First-principles data

Ca<sub>4</sub>MgTe<sub>3</sub>S<sub>2</sub> (space group Imm2, orthorhombic)
functional: optB88-vdW
formation energy: -1.88 eV/atom

Ti<sub>3</sub>Sn (space group Pm-3m, cubic), Au on the Sn site, site fraction 1/8
functional: r²SCAN
density of states N(E) averaged over approximately E<sub>F</sub> ± 0.4 eV: 1.312 states/eV per atom

La<sub>3</sub>RhSe<sub>2</sub> (space group I4/mmm, tetragonal)
functional: PET-MAD-S 1.6 (machine-learned potential)
remark: without LO-TO splitting
highest phonon wavenumber at q = 0 (without LO–TO splitting): 156 cm^-1

ZrMoO<sub>4</sub> (space group I4<sub>1</sub>/amd, tetragonal)
functional: HSE
theoretical electronic band gap: 2.95 eV

Sc<sub>4</sub>IrCu<sub>2</sub>Zn(10-10) (space group R-3m, rhombohedral), 4.0 Å thick
functional: r²SCAN
surface energy: 1.58 J m-2

MgY8S4 (space group C2/m), neutral Mg-on-Y antisite (site 1 of 2), 26-atom cell
functional: r²SCAN
average outward movement of the atoms coordinating the defect site: -0.011 Å
largest displacement magnitude among host-lattice atoms: 0.071 Å

Al<sub>5</sub>P<sub>2</sub>AsSb<sub>2</sub> (space group Cm, monoclinic), neutral P-on-Al antisite (next to 1 P and 3 Sb), 30-site supercell
functional: r²SCAN
average outward movement of the atoms coordinating the defect site: 0.067 Å
largest displacement magnitude among host-lattice atoms: 0.236 Å

SrMg2Rh (space group Cmcm), (001) surface, 8.0 Å film
functional: SOGGA
surface energy: 0.89 J m-2

fluorite-type PtSn2 (space group Fm-3m), Mg substituting for Sn, 1 in 16
functional: GGA-PBEsol
remark: doubtful
ΔE<sub>sub</sub>: -0.85 eV

Ru<sub>2</sub>PtAl<sub>3</sub> (space group Cmmm, orthorhombic), neutral Ru monovacancy, pure-element reservoirs, 24-atom supercell
functional: r²SCAN+SOC
remark: doubtful: it includes the strain energy of another functional's geometry
formation energy: 2.18 eV

MnRh6Al5 (space group Cmmm)
functional: HSE
density of states N(E) averaged over approximately E<sub>F</sub> ± 0.4 eV: 0.125 states/eV per atom
spin polarization ratio near the Fermi energy: 9.81 %
largest on-site spin moment: 4.267 μB

Mg<sub>5</sub>In<sub>6</sub>Ga(0 0 1) (space group Immm, orthorhombic), 20.2 Å thick
functional: HSE
work function φ: 3.97 eV

AgAl5 (space group P4/mmm)
functional: GGA-PBEsol
density of states N(E) averaged over approximately E<sub>F</sub> ± 0.4 eV: 0.372 states/eV per atom

Ga<sub>2</sub>SeS (space group R3m, rhombohedral), 2D form, 1-layer-thick film
functional: PBE0@PBE
remark: doubtful
electron affinity χ: 2.93 eV

MgRh<sub>4</sub>Zn<sub>2</sub>Ge (space group P4/mmm, tetragonal), Au on the Zn site (site 2 of 2), site fraction 1/8
functional: SevenNet-0 (machine-learned potential)
ΔE<sub>sub</sub>: 1.12 eV

SnGe<sub>2</sub>Si<sub>5</sub> (space group P-42m, tetragonal)
functional: LDA
formation energy: 0.07 eV/atom

Nb2W2Ge3Si5 (space group Pmm2), neutral Ge vacancy (site 3 of 3), 24-atom cell
functional: r²SCAN
density of states N(E) averaged over approximately E<sub>F</sub> ± 0.4 eV: 0.373 states/eV per atom

BaSrTa2O7 (space group Immm), F substituting for O (site 4 of 5), 1 in 28
functional: GGA-PBEsol
remark: doubtful: the cell isn't fully relaxed
ΔE<sub>sub</sub>: 0.45 eV

Sc<sub>3</sub>Rh<sub>2</sub>Ag(1 1 0) (space group P4/mmm, tetragonal), 9.0 Å thick
functional: BEEF-vdW
work function φ: 3.93 eV

Ca2LaZn2Ga2 (space group R-3m), neutral Ga-on-Zn antisite, 28-atom cell, from the pure elements
functional: GGA-PBEsol
formation energy: -0.37 eV

CsB<sub>2</sub>TaO<sub>6</sub> (space group Pmn2<sub>1</sub>, orthorhombic), Re on the Ta site, site fraction 1/4
functional: r²SCAN
lattice parameter a: 7.594 Å
unit cell dimension b: 3.865 Å
cell parameter along the c axis: 9.845 Å
avg. dopant–NN distance (6 neighbors): 1.949 Å
change in cell volume per atom: -1.186 %

RbTl<sub>2</sub>InBr<sub>4</sub> (space group P2/m, monoclinic), Pb on the Tl site (site 1 of 2), site fraction 1/8
functional: GGA-PBEsol
ΔE<sub>sub</sub>: 1.28 eV

Cd<sub>4</sub>SSe<sub>3</sub> (space group Amm2, orthorhombic), neutral S-on-Se antisite (site 1 of 2), 32-site supercell
functional: r²SCANh
theoretical largest spacing between adjacent energy levels near the Fermi level: 1.630 eV
theoretical energy gap between occupied and unoccupied states: 1.630 eV

NaLiNb2Se4 (space group P-3m1)
functional: SOGGA
CBM effective mass: 0.55 mₑ

HfTaN<sub>2</sub>(10-10) (space group P-3m1, trigonal), 7.7 Å thick
functional: GGA-PBEsol
density of states N(E) averaged over approximately E<sub>F</sub> ± 0.2 eV: 0.529 states/eV per atom

MgPbSSe (space group P-6m2, hexagonal)
functional: GGA-PBEsol
CBM effective mass: 0.69 mₑ

NaCdPS<sub>4</sub> (space group I-4, tetragonal)
functional: GGA-PBEsol
lowest zone-center optical phonon frequency (negative if imaginary): 28.06 cm^-1
average high-frequency dielectric constant: 4.344
mean long-wavelength refractive index: 2.084
n<sub>e</sub> − n<sub>o</sub>: -0.007

Ag<sub>4</sub>CuAl<sub>3</sub>(1 1 0) (space group P2/m, monoclinic), 4.9 Å thick
functional: GGA-PBEsol
work function φ: 4.51 eV

MnCrF5 (space group C2/c)
functional: LDA
largest on-site spin moment: 4.802 μB

MgScHfFe (space group P4mm, tetragonal)
functional: r²SCAN+rVV10
cell volume per atom: 19.1 Å³ per atom

LiO (space group Pnma), (001) surface, 15.4 Å film
functional: GGA-PBEsol
electron affinity χ: 2.38 eV

γ-Nb<sub>4</sub>N<sub>3</sub> (space group I4/mmm, tetragonal), Sc on the Nb site (4-fold site), site fraction 1/20
functional: r²SCAN+SOC
density of states N(E) averaged over approximately E<sub>F</sub> ± 0.4 eV: 0.410 states/eV per atom